DFT results

According to PBEsol+DMFT, a neutral As vacancy (site 2 of 2) in MnHfAs2O8 (space group I-4m2) (36-atom cell) (remark: not the ground state) has a largest screened d-shell local moment in the paramagnetic phase of 4.823 μ_B and a largest instantaneous d-electron local moment of 4.841 μ_B.
According to PBEsol+DMFT, Cu substituting for Sn in BaCrSn2F8 (space group P-1) (1 in 6) has a largest screened d-shell local moment in the paramagnetic phase of 3.906 μ_B and a largest instantaneous d-electron local moment of 3.941 μ_B.
According to PBEsol+DMFT, Fe5 Ge3 (space group P6₃/mcm, No. 193) has a largest screened d-shell local moment in the paramagnetic phase of 1.796 μ_B and a largest instantaneous d-electron local moment of 2.344 μ_B.
According to PBEsol+DMFT, Al3 Pt1 Ti2 (space group Cmmm, No. 65) has a largest screened d-shell local moment in the paramagnetic phase of 0.266 μ_B, a largest instantaneous d-electron local moment of 1.647 μ_B and a m*/m_band of 1.245.
At the PBEsol+DMFT level, a 2D sheet of VCl₃ (vanadium(III) chloride) (space group C2/m, No. 12) (layer count 1) shows a largest screened d-shell local moment in the paramagnetic phase of 2.021 μ_B and a largest instantaneous d-electron local moment of 2.252 μ_B.
At the PBEsol+DMFT level, Y4NiPd2PtAs4 (space group Pm) shows a largest screened d-shell local moment in the paramagnetic phase of 0.027 μ_B, a largest instantaneous d-electron local moment of 0.961 μ_B and a m*/m_band of 1.029.
At the PBEsol+DMFT level, SrNi4Ga2 (space group I4/mcm) shows a largest screened d-shell local moment in the paramagnetic phase of 0.089 μ_B, a largest instantaneous d-electron local moment of 0.979 μ_B and a m*/m_band of 1.375.
According to PBEsol+DMFT, Zn substituting for Ti in Ti2Ag (space group I4/mmm) (1 in 18) has a largest screened d-shell local moment in the paramagnetic phase of 0.149 μ_B and a largest instantaneous d-electron local moment of 1.692 μ_B.
At the PBEsol+DMFT level, a 2D sheet of VS₂ (vanadium disulfide) (space group Cmce, No. 64) (N = 4 layers) shows a largest screened d-shell local moment in the paramagnetic phase of 0.476 μ_B, a largest instantaneous d-electron local moment of 1.806 μ_B and a m*/m_band of 1.469.
At the PBEsol+DMFT level, Co1 Ge3 La1 (space group I4mm, No. 107) shows a largest screened d-shell local moment in the paramagnetic phase of 0.082 μ_B, a largest instantaneous d-electron local moment of 1.369 μ_B and a m*/m_band of 1.135.
At the PBEsol+DMFT level, Cu2ZnO4 (space group R3m) shows a largest screened d-shell local moment in the paramagnetic phase of 0.345 μ_B and a largest instantaneous d-electron local moment of 0.994 μ_B.
According to PBEsol+DMFT, the (101̄1) surface plane of Fe3 Ga2 (space group R3̄m, No. 166) (10.1 Å slab) has a largest screened d-shell local moment in the paramagnetic phase of 2.437 μ_B and a largest instantaneous d-electron local moment of 2.689 μ_B.
At the PBEsol+DMFT level, Mn6 Sn6 Zr1 (space group P6/mmm, No. 191) shows a largest screened d-shell local moment in the paramagnetic phase of 2.340 μ_B and a largest instantaneous d-electron local moment of 2.865 μ_B.
According to PBEsol+DMFT, NiS (nickel(II) sulfide) (space group P4₂/mmc, No. 131) has a largest screened d-shell local moment in the paramagnetic phase of 0.153 μ_B, a largest instantaneous d-electron local moment of 1.004 μ_B and a m*/m_band of 1.513.
According to PBEsol+DMFT, a Cu-on-Co substitution in Co1 Ga2 Ir1 (space group P4/mmm, No. 123) (substitution level 1/8) has a largest screened d-shell local moment in the paramagnetic phase of 0.240 μ_B and a largest instantaneous d-electron local moment of 1.377 μ_B.
At the PBEsol+DMFT level, a neutral Si-on-Pt antisite (5-fold site) in La2VPt3Si4 (space group P-4m2) (30-atom cell) shows a largest screened d-shell local moment in the paramagnetic phase of 1.854 μ_B and a largest instantaneous d-electron local moment of 2.540 μ_B.